According to HSE06, GeF2 in P212121 has a heat of formation of -2.1 eV atom⁻¹. In experiments on it, the formation enthalpy is -157.3 kcal/mol (single crystal, 298 K, fluorine bomb calorimetry).

At the r2SCAN, from the optical spectrum level, Nb6Mo2C7 in P4332 shows a plasma frequency ωp of the free electrons of 3.33 eV.

According to the Bethe-Salpeter equation (on r2SCAN's bands), HgU2O7 in R3m has a S1 exciton binding energy (BSE) of 0.297 eV, an energy of the first bright exciton relative to the lowest singlet exciton of 15 meV, a total oscillator strength f_tot of the first bright exciton of 0.60 per nm³, a f_osc (first bright exciton, optimal polarization) of 0.9 per nm³ and an E(S1) − E(T1) of 19.6 meV.

At the r2SCAN+rVV10 level, CsAlCl4 in I41/a shows a net spin moment of 0.0 μB/atom.

At the r2SCAN+D4 level, orthorhombic Ga2IBr in Amm2 shows a heat of formation of -0.4 eV atom⁻¹.

According to r2SCAN, of the electrons alone, at long wavelengths, orthorhombic CeP2O7 in Pca2_1 has a refractive index of 1.834 and a birefringence Δn of 0.021.

At the HSE06 level, cinnabar-type HgSe in P3_121 shows a theoretical bandgap of 1.4 eV. Experimentally, HgSe (F-43m) has a band gap of 0.0 eV (zero-gap material).

At the r2SCAN+rVV10 level, hexagonal SnKAs in P6_3mc shows a maximum eigenvalue of the hole effective-mass tensor of 1.75 m_e, a splitting between the top two valence bands at the VBM of 0.83 eV, a closest approach in energy of the next band to the lowest conduction band in the vicinity of the CBM of 0.56 eV, a minimum splitting between the top two valence bands near the VBM of 0.69 eV, a max(⟨me*⟩, ⟨mh*⟩) of 0.41 m_e and a contrast between electron and hole directions of 15.7.

According to a fit to the RPA's screening (on r2SCAN's bands), tetragonal SnMgP2 in I-42d has a screening wavenumber of 1.16 Å⁻¹.

According to r²SCAN, tetragonal BiPO4 in I4_1/amd has a pressure coefficient of the mean refractive index of -0.25 10⁻³ per GPa, a maximum stress-optic coefficient of 52.85 per TPa, a maximum acousto-optic figure of merit M2 for longitudinal waves of 1.67 10⁻¹⁵ s³/kg and a maximum Brillouin figure of merit n⁷p²/(ρv) of 65.9 10⁻⁹ m² s/kg.

At the HSE06 level, rhombohedral Sc2AgO4H in R-3m shows a theoretical smallest direct band-gap energy Eg,dir of 4.48 eV.

According to PBEsol, fully quasi-harmonic, hexagonal Ti2Zr in P6/mmm has a direction-averaged CLTE (PBEsol, full QHA, T = 300 K) of 6.9 10⁻⁶/K.

According to r²SCAN, orthorhombic NaHSe in Pmc2_1 has a theoretical density of 2.91 g/cm³, a signed distance to the hull of all other phases (positive above) of 35 meV atom⁻¹ and an E_coh of 2.65 eV atom⁻¹.

According to vdW-DF3-opt2, trigonal W2LiN4H3 in P3m1 has a net spin moment of 0.0 μB/atom.

According to PBEsol, orthorhombic NbZrB2 in Amm2 has a logarithmic average phonon frequency ω_log of 33.7 meV and a λ⟨ω²⟩ of 575 meV².

At the r²SCAN level, NaTi2O3 in P-3m1 shows a transport spin polarisation Pt (negative for minority spin) of 0.0 %, a minimum plasma frequency over all directions of 0.17 eV, a ħω_p (largest principal component) of 2.93 eV, an electron mean free path–resistivity product λρ_0 of 38.6 10⁻¹⁶ Ω m², a product of bulk resistivity and mean free path along the most favourable axis of 25.8 10⁻¹⁶ Ω m² and a root mean square Fermi velocity of 4.40 10⁵ m/s.

According to r²SCAN, trigonal Al2Ga3Sc in P-3m1 has a mean atomic volume of 17 Å³ per atom.

According to r²SCAN, TiAuAl in P63/mmc has a theoretical density of 9.19 g/cm³, a signed distance to the hull of all other phases (positive above) of -38 meV atom⁻¹, an E_coh of 4.46 eV atom⁻¹ and a total DOS at the Fermi energy of 0.57 per eV per atom.

According to r²SCAN, cubic TlCl in Fm-3m has a net spin moment of 0.0 μB/atom.

At the HSE06 level, cubic SnMg2 shows a theoretical smallest direct band-gap energy Eg,dir of 2.05 eV, a theoretical density of 3.60 g/cm³ and a signed distance to the hull of all other phases (positive above) of -47 meV atom⁻¹. In the lab, SnMg2 (Fm-3m) shows a smallest direct gap of 1.2 eV and a density of 3.6 g/cm³ (300 K).

According to r²SCAN, cubic Pd3LuB in Pm-3m has a heat of formation of -0.6 eV atom⁻¹.

According to r2SCAN+rVV10, tetragonal KBrCl4 in I4/mcm has a mean atomic volume of 29 Å³ per atom.

At the r²SCAN level, trigonal BiTh2AcSb2 in P-3m1 (wavelength: 633, thickness: 10) shows a lowest principal plasma energy of 3.90 eV, an optical transmission window width above the lowest-energy plasmon of 0.00 eV, a power reflection coefficient at 633 nm of 31 %, a negative of the ratio of the real to the imaginary part of the permittivity at 633 nm of 0.00, a L* of 65 and an a* of -1.

According to derived from harmonic phonons (r2SCAN, with PBE+U's Born charges), tetragonal VSrHO2 in P4/mmm has a CV per unit volume at 298 K (r²SCAN, harmonic) of 2.58 MJ/(m³·K).